Crystal	Symmetry	Functional	K0 [GPa]
tetragonal Ru3Nb2Ca	P4/mmm, #123	SevenNet-l3i5 (machine-learned potential)	120
monoclinic ordered Cd0.6Zn0.4S0.6Te0.4	Cm, #8	Stillinger-Weber (force field)	65